Simulation summary

formula & symmetry & functional & remark & ΔH$_f$ [eV per atom] \\
\hline
LaNiZnGa2 & I-4m2 & HSE06 & - & -0.53 \\
Heusler TiRu2Sn & Fm-3m & LDA & - & -0.58 \\
K2AlInTe4 & I-42m & BEEF-vdW & - & -0.77 \\
SrCaCdI$_6$ & P312, No. 149 & rVV10 & - & -1.65 \\
In$_2$Ga$_4$PBi$_5$ & P3m1, No. 156 & r²SCAN+SOC & - & -0.03 \\
TaW$_4$Ru & P$\bar{3}$m1, No. 164 & BLYP & - & 0.00 \\
W$_3$MoRu$_2$ & P4/mmm, No. 123 & PBEsol & - & 0.22 \\
Zn$_2$BN$_2$Cl & C2/c, No. 15 & PET-MAD-S 1.6 (machine-learned potential) & - & -0.77 \\
MgBeHg$_2$S$_4$ & I$\bar{4}$2m, No. 121 & r²SCAN+SOC & - & -0.82 \\
BiSeBr & P6$_3$mc, No. 186 & r²SCAN+D3(BJ) & - & -0.72 \\
VPd2Al & Fm-3m & r²SCAN+rVV10 & not the ground state & -0.51 \\
Cs$_2$Rb$_2$K$_3$NaS$_4$ & Fmm2, No. 42 & AM05 & - & -0.96 \\
CaLuNO & Pmma, No. 51 & PBEsol & - & -2.29 \\
BaHOBr & P6$_3$mc, No. 186 & MS2 & doubtful: it includes the strain energy of another functional's geometry & -2.12 \\
Fe$_6$TlGe & P4/mmm, No. 123 & AM05 & doubtful: it includes the strain energy of another functional's geometry & 0.15 \\
Mg$_2$HgZnS$_4$ & P3m1, No. 156 & TPSS & doubtful: it includes the strain energy of another functional's geometry & -0.95 \\